KNaTaNbO6 (space group Pmmm) by PBEsol (remark: doubtful: the cell and its end members may not have kept one structure) → ΔE_mix vs. P4/mmm K2TaNbO6 and P4/mmm Na2TaNbO6 0.905 meV per atom
wurtzite InN (space group P63mc), (11-20) surface, 9.0 Å film by PBEsol (remark: doubtful: it includes the strain energy of another functional's geometry) → surface energy per unit area 1.4 J m-2
ordered Pt3Si1.5Ge0.5 (space group C2/m) by PBEsol → formation energy -0.6 eV atom⁻¹
CdSnTe2 (11-20) surface (space group R-3m), 6.5-Å-thick slab by PBE (remark: doubtful: it includes the strain energy of another functional's geometry) → surface energy per unit area 0.3 J m-2
LiP5 (1 0 0) surface (space group Pna21), 5.2-Å-thick slab by PBE → IP 4.6 eV
AlScO3 (space group C2/m) by rigid-ion Morse (force field) → GH 85.15 GPa, Young's modulus E in the Hill approximation 222.6 GPa; vs measured: AlScO3 (perovskite, Pnma): shear modulus 140 GPa (isotropic aggregate)
ordered Ta0.25Nb0.75N (space group P-6m2), substitutional O impurity at the N site (next to 6 Nb), 6.25% O-doped by PBEsol → density of states within about 0.4 eV of the Fermi energy 0.182 states/eV per atom
Nd2SbO2 (space group I4/mmm) by PBE → net spin moment 1.2 Bohr magnetons per atom
InLi3 (1 1 0) surface (space group Fm-3m), 9.4-Å-thick slab by PBEsol (remark: doubtful) → density of states within about 0.2 eV of the Fermi energy 0.437 states/eV per atom
Ge7C (0 1 0) surface (space group Cm), 3.8-Å-thick slab by PBEsol → average nearest-neighbor distance 2.160 Å, z_max − z_min of the slab's atomic positions 3.380 Å, shortest interatomic contact 1.880 Å
NiCu5 (space group C2/m), (010) surface, 3.8 Å film by r2SCAN → work function 4.6 eV
2H-Si0.5Ge0.5 by r2SCAN (remark: doubtful: it includes the strain energy of another functional's geometry) → formation energy 0.0 eV atom⁻¹
CdCl2 (space group R-3m), sheet, 2 layers by vdW-DF-cx → IP 7.9 eV
TiMgO3 (space group C2/m), substitutional N impurity at the O site (3-fold site), 1-in-18 replacement by PBEsol → a 11.22 Å, unit-cell edge length b 2.941 Å, unit cell dimension c 6.533 Å, ⟨d⟩ from the doped site to its 3 NNs 1.970 Å, per-atom volume change ΔV/V0 0.446 %
SiC3 (space group Fmm2) by MEAM (force field) (remark: doubtful: it relaxed to a cell whose proportions differ from the given one's by over 8%) → highest Γ-point phonon frequency of the simulation cell 1531 cm-1, ΔE_mix vs. I4/mmm Si and I4/mmm C 113.7 meV per atom
C54 TiSi2 (1 0 0) surface, 6.0-Å-thick slab by WC → work function 3.8 eV; vs measured: TiSi2 (Fddd): work function 4 eV (approximate mid-value of reported values)
TiZrHfN3 (space group I4mm), neutral Hf vacancy, 30-atom supercell by PBEsol → average displacement of first-nearest-neighbor atoms away from the defect site 0.100 Å, displacement d_max of the most displaced host atom 0.162 Å
rutile IrO2 (1 0 0) surface, 11.2-Å-thick slab by MACE-MPA-0 (machine-learned potential) → surface energy per unit area 1.8 J m-2
TiTa2C3 (1 1 0) surface (space group I4/mmm), 8.8-Å-thick slab by LDA (remark: doubtful) → work function 4.0 eV
hcp Ru (space group P63/mmc), (10-10) surface, 11.8 Å film by MACE-MPA-0 (machine-learned potential) → surface energy per unit area 2.9 J m-2
ordered Cd0.5Zn0.5O (0 1 0) surface (space group Cm), 8.5-Å-thick slab by HSE06 → calculated E_gap 2.1 eV
TiMoS2Se2 (space group P3m1) by LDA → density of states within about 0.4 eV of the Fermi energy 0.297 states/eV per atom
Ti2Ni2GeSi (space group P21/m), (010) surface, 3.7 Å film by r2SCAN → average nearest-neighbor distance 2.349 Å, z_max − z_min of the slab's atomic positions 2.354 Å, shortest interatomic contact 2.325 Å
TaNaKAsO6 (space group F-43m) by PBE → me* 0.36 m_0
Rh2P (space group Fm-3m), (111) surface, 12.7 Å film by PBE → density of states within about 0.2 eV of the Fermi energy 0.462 states/eV per atom
Y2GeI2 (space group R-3m), two-dimensional crystal, 3-layer by PBE+D3(BJ) → CBM depth below vacuum 4.4 eV
pyrite FeS2 (0 0 1) surface (space group Pa-3), 10.7-Å-thick slab by PET-OMat-S (machine-learned potential) → surface energy per unit area 1.0 J m-2
InAlSc4N6 (space group Cm) by PBEsol → mass density 5.114 g/cc, average nearest-neighbor distance 2.183 Å, a 16.30 Å, unit-cell edge length b 3.141 Å, unit cell dimension c 5.451 Å, cell angle beta (conventional cell) 109.2 degrees
B2 FeCo (1 1 0) surface, 6.0-Å-thick slab by PBE → surface energy per unit area 2.3 J m-2
Ta2O5 (1 0 0) surface (space group Pmmn), 9.6-Å-thick slab by PBEsol → IP 6.1 eV
RbCsClI (11-20) surface (space group R3m), 7.7-Å-thick slab by HSE06 → CBM depth below vacuum 1.5 eV
CrMo3C2N2 (space group P-6m2) by r2SCAN → density of states within about 0.2 eV of the Fermi energy 0.350 states/eV per atom